Relaxed structures from a DFT study of interstitial Re inside the layer in free-standing monolayer 2H-WSe2

They can include metastable forms and reference structures, such as a clean host or a free molecule. Learned potentials proposed many of the starting structures, and made any amorphous part.

A slab (ReSe72W36, charge -1), relaxed in HSE06:
109
Lattice="19.7233 0 0 -9.8616 17.0809 0 0 0 19" pbc="T T F"
Se 16.27 2.499 7.434
Se 8.656 15.688 7.434
Se -0.019 1.887 7.68
Se -1.644 4.971 7.729
Se -8.022 16.018 7.729
Se 3.322 1.882 7.792
Se 1.648 4.783 7.793
Se 6.601 1.895 7.881
Se 9.863 1.904 7.924
Se 13.114 1.878 7.947
Se 4.947 4.754 7.866
Se 8.227 4.752 7.924
Se 14.708 4.888 7.902
Se 3.298 7.615 7.881
Se 6.585 7.595 7.924
Se -3.311 7.674 7.897
Se 0.008 7.668 7.866
Se -4.921 10.443 7.938
Se 4.937 10.436 7.924
Se -1.637 10.47 7.913
Se 1.649 10.464 7.905
Se 9.944 13.14 7.902
Se -6.514 13.223 7.896
Se -3.256 13.275 7.913
Se 0.019 13.296 7.925
Se 6.541 13.265 7.947
Se -4.861 16.101 7.866
Se -1.619 16.123 7.905
Se 11.488 4.756 7.95
Se 9.864 7.593 7.961
Se 13.128 7.627 7.955
Se 8.219 10.417 7.95
Se 11.526 10.402 7.955
Se 3.304 13.298 7.961
Se 1.663 16.139 7.961
Se 4.983 16.162 7.993
Re 17.388 0.549 8.228
W -1.72 3.049 9.281
W -9.725 16.913 9.281
W 1.624 2.835 9.39
W 6.591 -0.002 9.547
W 4.919 2.837 9.503
W 14.768 2.938 9.501
W -0.002 5.73 9.471
W 3.273 5.688 9.503
W -3.276 5.76 9.515
W 1.65 8.555 9.548
W -8.155 14.21 9.515
W 8.285 14.167 9.5
W -6.544 17.06 9.471
W 9.842 0.007 9.585
W 8.209 2.848 9.574
W 11.487 2.851 9.602
W 6.563 5.687 9.566
W 9.849 5.694 9.611
W 13.118 5.74 9.613
W 4.927 8.531 9.574
W 8.212 8.529 9.611
W 11.505 8.54 9.634
W -4.931 8.564 9.605
W -1.639 8.569 9.558
W 9.887 11.337 9.613
W -6.554 11.375 9.605
W -3.273 11.395 9.591
W 0.007 11.396 9.581
W 3.284 11.366 9.585
W 6.569 11.369 9.602
W -4.903 14.223 9.558
W -1.632 14.235 9.581
W 1.637 14.23 9.609
W 4.92 14.241 9.656
W 3.288 17.067 9.656
W 6.319 16.933 9.957
Se -0.098 1.841 10.9
Se 3.217 1.897 11.106
Se 16.468 2.033 11.136
Se -1.624 4.749 11.133
Se 1.608 4.684 11.106
Se -8.204 16.146 11.133
Se 8.351 16.092 11.136
Se 6.534 1.9 11.202
Se 13.177 1.947 11.237
Se 4.887 4.719 11.181
Se 8.186 4.734 11.247
Se 14.814 4.783 11.203
Se -3.263 7.6 11.229
Se 0.011 7.576 11.187
Se 3.269 7.555 11.202
Se 6.55 7.568 11.247
Se -1.629 10.439 11.244
Se 1.639 10.42 11.238
Se -6.555 13.301 11.229
Se -3.279 13.297 11.244
Se 6.631 13.285 11.237
Se 9.905 13.284 11.203
Se -4.939 16.149 11.186
Se -1.662 16.137 11.238
Se 9.838 1.9 11.252
Se 11.492 4.744 11.273
Se 9.846 7.582 11.284
Se 13.16 7.61 11.291
Se 4.921 10.416 11.252
Se 8.211 10.427 11.273
Se 11.527 10.438 11.291
Se -4.907 10.452 11.27
Se 3.265 13.234 11.264
Se -0.007 13.281 11.258
Se 1.589 16.138 11.264
Se 4.661 15.976 11.566

A slab (ReSe72W36, charge -1, net moment 2 μB), relaxed in HSE06:
109
Lattice="19.7233 0 0 -9.8616 17.0809 0 0 0 19" pbc="T T F"
Se -4.756 16.032 7.746
Se 4.741 16.022 7.739
Se 6.574 1.886 7.842
Se 9.865 1.898 7.835
Se 13.161 1.888 7.843
Se 0.006 2.213 7.801
Se 4.92 4.748 7.846
Se 8.213 4.737 7.844
Se 11.509 4.737 7.844
Se 14.804 4.739 7.844
Se -1.66 4.986 7.753
Se 1.666 4.976 7.761
Se 6.58 7.586 7.837
Se 9.862 7.579 7.837
Se 13.144 7.584 7.837
Se -3.313 7.665 7.833
Se 0.005 7.705 7.832
Se 3.313 7.669 7.83
Se -4.931 10.443 7.828
Se 4.928 10.442 7.827
Se 8.21 10.418 7.841
Se 11.51 10.419 7.843
Se -1.64 10.463 7.825
Se 1.636 10.465 7.824
Se -3.243 13.246 7.831
Se 3.237 13.238 7.825
Se 6.525 13.249 7.839
Se 9.862 13.24 7.835
Se -6.529 13.253 7.834
Se -0.001 13.278 7.824
Se 8.097 16.031 7.833
Se -1.605 16.115 7.833
Se 1.603 16.114 7.834
Se 3.248 1.839 7.928
Se 16.516 1.825 7.925
Se -8.112 16.044 7.864
W 9.862 -0.001 9.5
Re 1.206 0.716 9.501
W 18.447 0.729 9.5
W 4.939 2.841 9.5
W 8.223 2.835 9.5
W 11.511 2.834 9.5
W 14.802 2.835 9.5
W 1.671 3.237 9.5
W -1.639 3.263 9.5
W 6.569 5.694 9.5
W 9.861 5.686 9.5
W 13.159 5.689 9.5
W -3.299 5.785 9.5
W 0.004 5.837 9.5
W 3.287 5.797 9.5
W 8.22 8.524 9.5
W 11.505 8.521 9.5
W -1.653 8.6 9.5
W 1.66 8.605 9.5
W 4.95 8.569 9.5
W 14.774 8.567 9.5
W -6.551 11.372 9.5
W -3.276 11.37 9.5
W -0.001 11.399 9.5
W 3.272 11.37 9.5
W 6.549 11.367 9.5
W 9.858 11.361 9.5
W 8.197 14.125 9.5
W 11.526 14.115 9.5
W -4.848 14.204 9.5
W -1.618 14.215 9.5
W 1.621 14.21 9.5
W 4.834 14.194 9.5
W -6.269 16.839 9.5
W 6.256 16.791 9.5
W -3.239 17.034 9.5
W 3.238 17.046 9.5
Se 3.248 1.839 11.073
Se 16.516 1.825 11.075
Se -8.111 16.043 11.138
Se 6.574 1.885 11.158
Se 9.865 1.898 11.165
Se 13.161 1.888 11.157
Se 0.005 2.214 11.2
Se 4.919 4.748 11.155
Se 8.214 4.737 11.157
Se 11.509 4.737 11.156
Se 14.804 4.739 11.155
Se -1.66 4.986 11.246
Se 1.666 4.977 11.239
Se 6.58 7.586 11.163
Se 9.862 7.579 11.163
Se 13.145 7.584 11.163
Se -3.313 7.665 11.167
Se 0.005 7.705 11.168
Se 3.313 7.669 11.17
Se -4.931 10.443 11.172
Se 4.928 10.442 11.173
Se 8.21 10.418 11.16
Se 11.51 10.419 11.157
Se -1.64 10.463 11.175
Se 1.636 10.465 11.176
Se -3.243 13.246 11.169
Se 3.236 13.238 11.175
Se 6.525 13.249 11.161
Se 9.862 13.24 11.166
Se -6.528 13.253 11.166
Se -0.001 13.278 11.175
Se 8.097 16.031 11.168
Se -1.605 16.115 11.167
Se 1.603 16.114 11.166
Se -4.756 16.032 11.254
Se 4.741 16.022 11.261

A slab (ReSe72W36, charge -2, net moment 1 μB), relaxed in HSE06:
109
Lattice="19.7233 0 0 -9.8616 17.0809 0 0 0 19" pbc="T T F"
Se 16.309 2.507 7.432
Se 8.681 15.717 7.432
Se 0.016 1.907 7.727
Se 3.333 1.883 7.847
Se 1.654 4.791 7.847
Se -1.635 5.007 7.75
Se -7.987 16.008 7.75
Se 6.601 1.891 7.939
Se 4.946 4.753 7.924
Se 14.718 4.892 7.925
Se 3.295 7.618 7.939
Se -3.31 7.687 7.937
Se 0.009 7.678 7.922
Se 9.952 13.147 7.925
Se -6.503 13.217 7.937
Se -4.852 16.097 7.921
Se 13.11 1.844 7.981
Se 9.859 1.891 7.978
Se 8.224 4.747 7.973
Se 11.489 4.748 7.984
Se 6.58 7.595 7.973
Se 9.862 7.591 8.001
Se 13.129 7.628 7.989
Se -4.92 10.445 7.983
Se 4.924 10.439 7.978
Se 8.213 10.422 7.984
Se 11.527 10.402 7.989
Se -1.641 10.471 7.969
Se 1.637 10.46 7.967
Se -3.257 13.27 7.969
Se -0.001 13.284 7.992
Se 3.257 13.275 8.01
Se 6.509 13.278 7.981
Se -1.628 16.114 7.967
Se 1.62 16.11 8.01
Se 4.871 16.096 8.036
Re 17.477 0.602 8.248
W -1.698 3.102 9.309
W -9.668 16.906 9.309
W 1.636 2.842 9.443
W 14.792 2.923 9.496
W -0.007 5.74 9.52
W -3.267 5.77 9.545
W -8.142 14.213 9.545
W 8.284 14.194 9.496
W -6.538 17.051 9.52
W 4.925 2.836 9.56
W 8.21 2.845 9.626
W 11.495 2.844 9.637
W 3.275 5.694 9.56
W 6.566 5.688 9.617
W 9.853 5.69 9.65
W 13.12 5.737 9.639
W 4.926 8.534 9.627
W -4.936 8.564 9.646
W -1.645 8.572 9.611
W 1.648 8.555 9.608
W 9.885 11.34 9.639
W -6.557 11.371 9.646
W -3.279 11.392 9.647
W -0.005 11.388 9.647
W 3.268 11.363 9.646
W 6.567 11.379 9.637
W -4.904 14.216 9.611
W -1.646 14.229 9.647
W -3.272 17.077 9.608
W -0.03 17.076 9.646
W 8.211 8.534 9.65
W 11.505 8.54 9.669
W 1.61 14.215 9.677
W 4.859 14.219 9.698
W 3.239 17.026 9.698
W 6.298 16.92 9.887
Se -0.103 1.838 10.917
Se 16.479 2.006 11.102
Se 8.333 16.114 11.102
Se 3.219 1.892 11.159
Se 1.605 4.688 11.159
Se 4.891 4.721 11.235
Se -1.631 4.766 11.184
Se 14.819 4.757 11.213
Se 0.004 7.576 11.241
Se 9.886 13.302 11.213
Se -8.194 16.132 11.184
Se -4.943 16.143 11.241
Se 6.538 1.901 11.26
Se 9.85 1.903 11.299
Se 13.203 1.938 11.251
Se 8.194 4.737 11.293
Se 11.504 4.738 11.304
Se -3.274 7.595 11.271
Se 3.272 7.558 11.26
Se 6.556 7.574 11.293
Se 9.848 7.584 11.319
Se 13.156 7.6 11.325
Se -4.919 10.445 11.317
Se -1.642 10.432 11.305
Se 1.632 10.413 11.303
Se 4.93 10.425 11.299
Se 8.212 10.44 11.304
Se 11.517 10.44 11.325
Se 3.243 13.222 11.334
Se -6.564 13.295 11.271
Se -3.292 13.289 11.305
Se -0.027 13.269 11.327
Se 6.636 13.311 11.251
Se -1.671 16.134 11.303
Se 1.568 16.125 11.334
Se 4.673 15.982 11.568

A slab (ReSe72W36, charge +2, net moment 1 μB), relaxed in rev-vdW-DF2:
109
Lattice="19.8263 0 0 -9.9132 17.1701 0 0 0 19" pbc="T T F"
Se -1.656 5.003 7.718
Se 1.667 5.031 7.714
Se -4.774 16.111 7.708
Se 4.771 16.111 7.708
Se 6.597 1.901 7.821
Se 9.916 1.913 7.812
Se 13.235 1.898 7.822
Se 0.02 2.165 7.78
Se 4.95 4.765 7.822
Se 8.263 4.764 7.821
Se 11.572 4.761 7.82
Se 14.884 4.758 7.822
Se 6.62 7.623 7.811
Se 9.916 7.618 7.815
Se 13.211 7.619 7.811
Se -3.335 7.694 7.815
Se 3.338 7.704 7.814
Se -0.003 7.758 7.804
Se -4.964 10.492 7.81
Se -1.652 10.518 7.803
Se 1.647 10.518 7.804
Se 4.96 10.494 7.809
Se 8.261 10.472 7.815
Se 11.565 10.473 7.817
Se -6.553 13.318 7.798
Se -3.26 13.309 7.806
Se 3.253 13.31 7.805
Se 6.544 13.31 7.804
Se 9.906 13.334 7.828
Se -0.003 13.35 7.805
Se 8.141 16.116 7.811
Se -1.615 16.206 7.813
Se 1.612 16.204 7.812
Se 16.627 1.835 7.907
Se 3.203 1.851 7.9
Se -8.17 16.138 7.859
W 9.913 0.005 9.5
W 18.525 0.749 9.501
Re 1.359 0.815 9.501
W 14.888 2.848 9.5
W 4.949 2.855 9.5
W 8.259 2.852 9.5
W 11.572 2.85 9.5
W -1.61 3.298 9.5
W 1.619 3.344 9.5
W 6.605 5.721 9.5
W 9.917 5.715 9.5
W 13.229 5.717 9.5
W -3.307 5.791 9.5
W 3.317 5.801 9.5
W 0.003 5.876 9.5
W -1.668 8.643 9.5
W 1.663 8.643 9.5
W 4.987 8.608 9.5
W 8.263 8.568 9.5
W 11.567 8.568 9.5
W 14.842 8.603 9.5
W -6.604 11.435 9.5
W -3.298 11.428 9.5
W 3.293 11.43 9.5
W 6.601 11.429 9.5
W 9.911 11.421 9.5
W -0.003 11.458 9.5
W 8.188 14.206 9.5
W 11.625 14.195 9.5
W -4.879 14.272 9.5
W -1.636 14.293 9.5
W 1.629 14.292 9.5
W 4.871 14.269 9.5
W -6.272 16.883 9.5
W 6.28 16.875 9.5
W -3.268 17.142 9.5
W 3.263 17.137 9.5
Se 16.627 1.835 11.093
Se 3.203 1.851 11.1
Se -8.169 16.138 11.142
Se 6.598 1.901 11.179
Se 9.916 1.913 11.188
Se 13.235 1.898 11.178
Se 0.02 2.165 11.221
Se 4.951 4.765 11.178
Se 8.263 4.764 11.179
Se 11.572 4.761 11.179
Se 14.884 4.758 11.178
Se 6.62 7.623 11.189
Se 9.916 7.618 11.185
Se 13.211 7.619 11.189
Se -3.335 7.694 11.185
Se 3.338 7.705 11.186
Se -0.003 7.758 11.196
Se -4.964 10.492 11.19
Se -1.652 10.518 11.197
Se 1.647 10.519 11.196
Se 4.96 10.495 11.192
Se 8.261 10.472 11.185
Se 11.565 10.473 11.184
Se -6.553 13.318 11.202
Se -3.26 13.309 11.194
Se 3.253 13.31 11.195
Se 6.544 13.31 11.196
Se 9.906 13.335 11.172
Se -0.003 13.35 11.195
Se 8.14 16.116 11.19
Se -1.615 16.206 11.187
Se 1.612 16.204 11.188
Se -1.657 5.004 11.282
Se 1.667 5.031 11.287
Se -4.773 16.111 11.292
Se 4.771 16.111 11.292

A slab (ReSe72W36, charge +1), relaxed in rev-vdW-DF2:
109
Lattice="19.8263 0 0 -9.9132 17.1701 0 0 0 19" pbc="T T F"
Se -1.657 5.009 7.72
Se 1.669 5.04 7.715
Se -4.786 16.11 7.711
Se 4.782 16.11 7.712
Se 6.593 1.9 7.823
Se 9.916 1.91 7.814
Se 13.239 1.896 7.824
Se 0.023 2.198 7.786
Se 4.949 4.767 7.822
Se 8.262 4.762 7.823
Se 11.574 4.759 7.823
Se 14.887 4.759 7.822
Se 6.618 7.624 7.814
Se 9.916 7.615 7.813
Se 13.213 7.62 7.815
Se -3.335 7.698 7.815
Se 3.339 7.711 7.815
Se -0.004 7.761 7.805
Se -4.965 10.497 7.806
Se -1.653 10.521 7.805
Se 1.647 10.522 7.806
Se 4.961 10.5 7.805
Se 8.257 10.467 7.819
Se 11.57 10.468 7.82
Se -6.578 13.329 7.815
Se -3.267 13.309 7.807
Se 3.259 13.31 7.806
Se 6.57 13.322 7.821
Se 9.905 13.293 7.801
Se -0.004 13.352 7.805
Se 8.178 16.125 7.816
Se -1.62 16.204 7.816
Se 1.616 16.202 7.815
Se 16.626 1.832 7.907
Se 3.203 1.853 7.9
Se -8.213 16.147 7.869
W 9.912 0.002 9.5
Re 1.35 0.824 9.5
W 18.539 0.753 9.501
W 8.258 2.849 9.5
W 11.574 2.847 9.5
W 14.893 2.85 9.5
W 4.945 2.858 9.5
W -1.621 3.3 9.5
W 1.632 3.351 9.5
W 6.603 5.72 9.5
W 9.918 5.714 9.5
W 13.232 5.715 9.5
W -3.309 5.798 9.5
W 3.32 5.81 9.5
W 0.003 5.883 9.5
W -1.668 8.645 9.5
W 1.662 8.646 9.5
W 4.985 8.617 9.5
W 8.266 8.562 9.5
W 11.565 8.562 9.5
W 14.845 8.61 9.5
W -6.596 11.432 9.5
W -3.302 11.429 9.5
W 3.296 11.43 9.5
W 6.593 11.427 9.5
W 9.911 11.414 9.5
W -0.004 11.461 9.5
W 8.262 14.203 9.5
W 11.55 14.192 9.5
W -4.88 14.275 9.5
W -1.64 14.288 9.5
W 1.632 14.288 9.5
W 4.87 14.272 9.5
W -6.293 16.878 9.5
W 6.301 16.87 9.5
W -3.276 17.139 9.5
W 3.269 17.134 9.5
Se 16.626 1.832 11.093
Se 3.204 1.852 11.101
Se -8.213 16.146 11.131
Se 6.593 1.899 11.177
Se 9.916 1.91 11.186
Se 13.239 1.896 11.176
Se 0.023 2.198 11.215
Se 4.95 4.768 11.178
Se 8.262 4.762 11.177
Se 11.574 4.759 11.178
Se 14.887 4.759 11.178
Se 6.618 7.624 11.186
Se 9.916 7.615 11.187
Se 13.213 7.62 11.186
Se -3.335 7.698 11.186
Se 3.339 7.711 11.186
Se -0.004 7.762 11.196
Se -4.965 10.497 11.194
Se -1.653 10.521 11.195
Se 1.647 10.522 11.195
Se 4.961 10.5 11.195
Se 8.257 10.467 11.181
Se 11.57 10.468 11.18
Se -6.578 13.33 11.185
Se -3.267 13.31 11.194
Se 3.259 13.31 11.195
Se 6.57 13.322 11.18
Se 9.905 13.294 11.199
Se -0.004 13.352 11.195
Se 8.178 16.125 11.185
Se -1.62 16.204 11.184
Se 1.616 16.202 11.185
Se -1.657 5.009 11.281
Se 1.669 5.041 11.285
Se -4.786 16.11 11.289
Se 4.782 16.11 11.289

A slab (ReSe72W36, net moment 1 μB), relaxed in rev-vdW-DF2:
109
Lattice="19.8263 0 0 -9.9132 17.1701 0 0 0 19" pbc="T T F"
Se -1.665 4.994 7.731
Se 1.676 4.985 7.741
Se -4.788 16.126 7.724
Se 4.77 16.109 7.714
Se 6.611 1.904 7.819
Se 9.918 1.91 7.813
Se 13.23 1.897 7.823
Se 0.006 2.217 7.762
Se 4.96 4.775 7.817
Se 8.266 4.767 7.823
Se 11.573 4.763 7.823
Se 14.882 4.763 7.821
Se 6.619 7.629 7.815
Se 9.916 7.623 7.815
Se 13.213 7.625 7.816
Se -3.332 7.696 7.814
Se 0.001 7.735 7.808
Se 3.333 7.694 7.815
Se -4.961 10.499 7.807
Se -1.652 10.513 7.807
Se 1.644 10.511 7.806
Se 4.955 10.495 7.806
Se 8.257 10.477 7.82
Se 11.568 10.478 7.82
Se -6.572 13.333 7.822
Se -3.266 13.314 7.806
Se -0.006 13.346 7.805
Se 3.252 13.306 7.805
Se 6.559 13.321 7.823
Se 9.908 13.317 7.81
Se -8.166 16.145 7.816
Se 8.144 16.118 7.797
Se -1.619 16.203 7.815
Se 1.61 16.199 7.815
Se 16.598 1.834 7.911
Se 3.265 1.857 7.909
W 9.911 0.002 9.499
Re 1.213 0.702 9.502
W 18.563 0.705 9.501
W 11.571 2.85 9.5
W 4.974 2.872 9.5
W 8.268 2.853 9.5
W 14.878 2.854 9.5
W 1.65 3.241 9.5
W -1.64 3.265 9.5
W 6.609 5.726 9.5
W 9.919 5.721 9.5
W 13.23 5.719 9.5
W -3.316 5.799 9.499
W 3.328 5.797 9.5
W 0.004 5.856 9.5
W -1.663 8.634 9.499
W 1.662 8.634 9.5
W 4.979 8.61 9.5
W 8.266 8.572 9.5
W 11.565 8.572 9.5
W 14.849 8.612 9.499
W -6.594 11.434 9.499
W -3.299 11.431 9.499
W 3.29 11.425 9.5
W 6.588 11.426 9.5
W 9.912 11.427 9.5
W -0.004 11.455 9.499
W 8.248 14.212 9.5
W 11.565 14.225 9.5
W -4.873 14.284 9.499
W -1.638 14.288 9.499
W 1.627 14.285 9.5
W 4.858 14.272 9.5
W -6.318 16.907 9.499
W 6.291 16.875 9.5
W -3.265 17.145 9.499
W 3.258 17.133 9.5
Se 16.597 1.834 11.089
Se 3.264 1.856 11.09
Se 6.611 1.904 11.18
Se 9.918 1.909 11.186
Se 13.23 1.897 11.176
Se 0.005 2.218 11.239
Se 4.959 4.775 11.183
Se 8.266 4.767 11.177
Se 11.573 4.763 11.176
Se 14.882 4.763 11.179
Se 6.619 7.63 11.184
Se 9.917 7.623 11.184
Se 13.213 7.626 11.183
Se -3.332 7.696 11.185
Se 0.001 7.735 11.191
Se 3.333 7.694 11.184
Se -4.961 10.499 11.192
Se -1.652 10.513 11.192
Se 1.644 10.511 11.193
Se 4.955 10.495 11.193
Se 8.257 10.477 11.18
Se 11.569 10.478 11.18
Se -6.572 13.333 11.177
Se -3.266 13.314 11.192
Se -0.006 13.346 11.194
Se 3.251 13.305 11.194
Se 6.559 13.321 11.177
Se 9.908 13.317 11.19
Se -8.164 16.143 11.187
Se 8.143 16.118 11.205
Se -1.619 16.203 11.183
Se 1.61 16.199 11.185
Se -1.665 4.995 11.269
Se 1.676 4.985 11.258
Se -4.788 16.125 11.275
Se 4.77 16.109 11.286

A slab (ReSe72W36, charge -1), relaxed in rev-vdW-DF2:
109
Lattice="19.8263 0 0 -9.9132 17.1701 0 0 0 19" pbc="T T F"
Se 16.355 2.514 7.404
Se 8.703 15.769 7.405
Se -0.017 1.898 7.661
Se -1.651 4.994 7.705
Se -8.066 16.105 7.705
Se 3.338 1.892 7.777
Se 1.655 4.807 7.777
Se 6.634 1.904 7.866
Se 9.915 1.912 7.909
Se 13.185 1.882 7.93
Se 4.971 4.778 7.852
Se 8.268 4.776 7.91
Se 11.547 4.778 7.934
Se 14.783 4.915 7.886
Se 6.618 7.634 7.91
Se 9.914 7.632 7.947
Se -3.331 7.712 7.88
Se 0.007 7.705 7.851
Se 3.313 7.655 7.866
Se 13.194 7.666 7.939
Se -4.95 10.497 7.922
Se -1.648 10.523 7.896
Se 1.654 10.518 7.888
Se 4.961 10.492 7.909
Se 8.259 10.473 7.934
Se 11.583 10.455 7.939
Se 9.995 13.207 7.886
Se -6.552 13.292 7.88
Se -3.276 13.343 7.896
Se 6.57 13.339 7.93
Se 0.016 13.364 7.909
Se 3.317 13.366 7.946
Se -4.889 16.185 7.851
Se -1.63 16.205 7.889
Se 1.669 16.221 7.946
Se 4.998 16.24 7.962
Re 17.483 0.555 8.198
W -1.733 3.067 9.28
W -9.776 16.998 9.28
W 1.633 2.851 9.396
W 4.944 2.85 9.508
W 14.854 2.946 9.5
W 3.288 5.718 9.508
W -3.291 5.783 9.516
W -0.007 5.754 9.475
W -8.202 14.29 9.516
W 8.326 14.253 9.5
W -6.585 17.149 9.475
W 9.891 0.005 9.589
W 8.251 2.861 9.579
W 11.548 2.864 9.605
W 6.597 5.716 9.572
W 9.9 5.722 9.616
W 13.183 5.768 9.618
W -4.96 8.607 9.609
W -1.65 8.611 9.561
W 1.657 8.599 9.552
W 4.951 8.577 9.579
W 8.253 8.574 9.616
W 11.562 8.583 9.64
W -6.592 11.433 9.609
W 3.297 11.425 9.589
W 6.603 11.431 9.605
W 9.934 11.395 9.618
W -3.294 11.453 9.594
W 0.004 11.454 9.585
W -4.933 14.297 9.561
W -1.644 14.308 9.585
W 1.642 14.302 9.615
W -3.29 17.167 9.552
W 4.94 14.324 9.659
W 3.31 17.148 9.659
W 6.34 17.015 9.946
Se -0.101 1.85 10.921
Se 3.233 1.905 11.131
Se 1.614 4.709 11.131
Se 6.567 1.908 11.227
Se 16.554 2.027 11.157
Se 4.911 4.744 11.205
Se -1.635 4.769 11.161
Se 14.892 4.802 11.224
Se 0.008 7.612 11.209
Se 3.284 7.595 11.227
Se 9.952 13.358 11.224
Se -8.253 16.232 11.161
Se -4.97 16.233 11.209
Se 8.38 16.185 11.157
Se 9.891 1.908 11.276
Se 13.25 1.952 11.257
Se 8.228 4.758 11.271
Se 11.553 4.765 11.297
Se -3.282 7.635 11.251
Se 6.582 7.609 11.271
Se 9.896 7.621 11.309
Se 13.227 7.648 11.316
Se -4.935 10.505 11.294
Se -1.641 10.491 11.267
Se 1.644 10.473 11.262
Se 4.946 10.474 11.276
Se 8.251 10.484 11.297
Se 11.584 10.493 11.316
Se -0.011 13.349 11.282
Se 3.281 13.303 11.287
Se -6.594 13.372 11.251
Se -3.3 13.365 11.267
Se 6.663 13.361 11.257
Se -1.673 16.22 11.262
Se 1.596 16.222 11.287
Se 4.69 16.062 11.596

A slab (ReSe72W36, charge -2, net moment 1 μB), relaxed in rev-vdW-DF2:
109
Lattice="19.8263 0 0 -9.9132 17.1701 0 0 0 19" pbc="T T F"
Se 16.382 2.519 7.401
Se 8.72 15.789 7.401
Se -0.001 1.907 7.706
Se -1.641 5.013 7.723
Se -8.045 16.104 7.723
Se 3.342 1.894 7.82
Se 1.659 4.809 7.82
Se 6.635 1.902 7.91
Se 4.97 4.777 7.896
Se 8.269 4.773 7.947
Se 14.796 4.918 7.908
Se 6.616 7.636 7.947
Se -3.326 7.719 7.914
Se 0.008 7.71 7.894
Se 3.312 7.657 7.91
Se -1.648 10.525 7.939
Se 1.648 10.516 7.936
Se 10.005 13.216 7.908
Se -6.543 13.292 7.914
Se -3.275 13.342 7.939
Se -4.884 16.184 7.894
Se -1.634 16.201 7.936
Se 9.916 1.903 7.95
Se 13.189 1.857 7.964
Se 11.554 4.773 7.962
Se 9.916 7.633 7.978
Se 13.199 7.668 7.967
Se -4.945 10.5 7.955
Se 4.954 10.497 7.95
Se 8.258 10.481 7.962
Se 11.588 10.458 7.967
Se 0.004 13.357 7.961
Se 3.285 13.354 7.981
Se 6.551 13.355 7.964
Se 1.642 16.199 7.981
Se 4.936 16.204 7.999
Re 17.539 0.587 8.196
W -1.718 3.104 9.314
W -9.736 16.992 9.314
W 1.637 2.853 9.44
W 14.883 2.936 9.501
W -3.274 5.787 9.542
W -0.011 5.759 9.515
W -8.19 14.303 9.543
W 8.332 14.283 9.501
W -6.583 17.143 9.515
W 4.948 2.85 9.552
W 8.254 2.859 9.618
W 11.557 2.861 9.634
W 3.29 5.721 9.552
W 6.6 5.718 9.61
W 9.907 5.72 9.646
W 13.189 5.769 9.64
W -4.96 8.611 9.641
W -1.652 8.615 9.602
W 1.656 8.6 9.597
W 4.951 8.58 9.618
W 8.255 8.581 9.646
W -6.588 11.431 9.641
W -0.003 11.449 9.635
W 3.288 11.426 9.635
W 6.604 11.439 9.634
W 9.939 11.399 9.641
W -3.295 11.452 9.637
W -4.93 14.293 9.603
W -1.652 14.305 9.635
W -3.29 17.166 9.597
W -0.026 17.166 9.635
W 11.567 8.586 9.667
W 1.625 14.293 9.667
W 4.892 14.314 9.693
W 3.277 17.111 9.693
W 6.34 17.014 9.903
Se -0.106 1.847 10.943
Se 16.564 2.011 11.149
Se 8.371 16.201 11.149
Se 3.235 1.904 11.174
Se 1.614 4.711 11.174
Se 4.915 4.746 11.246
Se -1.635 4.781 11.209
Se 14.899 4.785 11.235
Se 9.941 13.372 11.235
Se -8.243 16.225 11.21
Se 6.572 1.91 11.27
Se 9.902 1.91 11.31
Se 13.273 1.945 11.268
Se 8.236 4.76 11.305
Se 11.565 4.763 11.322
Se -3.287 7.632 11.283
Se 0.005 7.612 11.251
Se 3.288 7.598 11.27
Se 6.589 7.614 11.305
Se 9.901 7.624 11.334
Se 13.229 7.643 11.343
Se -4.939 10.503 11.331
Se -1.648 10.487 11.314
Se 1.642 10.469 11.31
Se 4.953 10.482 11.311
Se 8.255 10.495 11.322
Se 11.582 10.497 11.343
Se -0.023 13.341 11.334
Se 3.266 13.296 11.343
Se -6.599 13.369 11.284
Se -3.307 13.361 11.314
Se 6.669 13.384 11.268
Se -4.971 16.23 11.251
Se -1.678 16.219 11.31
Se 1.583 16.213 11.343
Se 4.705 16.071 11.599
